DFT results

DFT-PBEsol gives P segregated at the Σ5 (310)[001] symmetric tilt grain boundary in bcc W (1 solute atom per 0.79 nm²) (remark: the same calculation in r2SCAN missed its lab check) a lowest segregation energy, referenced to a substitutional site in bulk W (negative values favour segregation) of -2.54 eV.
RPBE gives Re at the coincidence interface of W(001) with TiN(001) (one solute atom per 0.80 nm², matched at 8:9 surface cells, rotated by 45°, TiN strained by -0.2% and -0.2%) (remark: not checked against measurements; an idealized interface, with no sites tried inside the TiN) a lowest segregation energy, referenced to a substitutional site in bulk W (negative values favour segregation) of -0.47 eV.